Q: What does r2SCAN give for Y₂NiIr₃Ga₄ [P-4m2, No. 115]?
A: The ΔH_f is -0.75 eV/atom.

Task: estimate the r²SCAN+rVV10 result for RbLi₂PuBr₆ [R3, No. 146].
Answer: distance to the convex hull 56 meV atom⁻¹, crystal binding energy relative to isolated atoms 3.50 eV/atom, density 4.61 g/cc and energy of formation including the spin-orbit interaction -1.823 eV/atom

Q: What does r²SCAN+U give for BiMn₂O₆ [P-31m, No. 162]?
A: The per-atom electron population of the occupied O(2p) states is 4.9 and the centroid of the occupied O 2p PDOS (E_VBM = 0) is -3.30 eV.

Task: estimate the r2SCAN result for Pa₇Tl [Fm-3m, No. 225].
Answer: reflectance at a wavelength of 450 nm 67 %, reflectance at a wavelength of 550 nm 71 %, reflectance at a wavelength of 633 nm 71 % and reflectance at a wavelength of 650 nm 71 %

Q: What does r2SCAN give for Mg₄NiBi₂ [I4/mcm, No. 140]?
A: The λ_dip (reflectance) is 400 nm and the reflectance at the dip is 55 %.

Task: estimate the r²SCAN+U result for CuMg₃₀ZnO₃₂ [P4/mmm, No. 123].
Answer: average Cu Bader charge 1.16 e, average Mg Bader charge 1.74 e, average Zn Bader charge 1.30 e and average O Bader charge -1.71 e

Task: estimate the r2SCAN result for BaCu₂Al [P6₃/mmc, No. 194].
Answer: bulk elastic modulus 54 GPa

Q: What does r²SCAN+U give for K2BaMnV2O8 [P-3m1]?
A: The principal EFG component V_zz at the K site is -0.086 ×10²¹ V/m², the η_Q(K) is 0.00, the modulus of the potassium nuclear quadrupole coupling e²Qq/h is 0.126 MHz, the highest-frequency K NQR line is 0.063 MHz, the principal EFG component V_zz at the Ba site is -16.5 ×10²¹ V/m² and the η_Q(Ba) is 0.00.

Task: estimate the r2SCAN result for Ni₅In₃Ge₂ [Cmcm, No. 63].
Answer: per-atom electron population of the occupied Ge(4s) states 1.5, occupied Ge 4s band center relative to the Fermi level -9.23 eV, per-atom electron population of the occupied Ge(4p) states 3.0 and occupied Ge 4p band center relative to the Fermi level -4.04 eV

Task: estimate the r2SCAN result for SmMgGa [P-62m, No. 189].
Answer: ⟨V_Bader⟩(Sm) 22.1 Å^3, ⟨V_Bader⟩(Mg) 8.5 Å^3 and ⟨V_Bader⟩(Ga) 39.7 Å^3

Q: What does r²SCAN with spin–orbit coupling give for C₁₅H₁₅N₃S [P-1, No. 2]?
A: The valence-band spin splitting Δ_v is 0.00 meV, the k-linear spin-splitting coefficient of the valence band is 0.00 eV Å, the spin-splitting energy ΔE (CB) is 0.00 meV and the spin-splitting coefficient α for conduction electrons is 0.00 eV Å.

Q: What does r2SCAN give for Hf₃Ni₄Ge₄ [Immm, No. 71] (remark: metallic, and in good metals electrons carry most of the heat)?
A: The ratio of bulk to shear moduli (K/G) is 1.79, the longitudinal acoustic velocity is 5.27 km s⁻¹, the transverse speed of sound is 2.98 km s⁻¹, the average speed of sound is 3.31 km s⁻¹, the θ_D is 403 K and the amorphous limit of the lattice thermal conductivity is 1.0 W/m·K.